Computed values

Calculations on rhombohedral Ga₄LuIn₃O₁₂ (R3) with DFT (r2SCAN) (remark: doubtful: it includes the strain energy of another functional's geometry) yield an enthalpy of mixing ΔH_mix from the R3 end members GaLuO₃ and GaInO₃ of 1.669 meV/atom.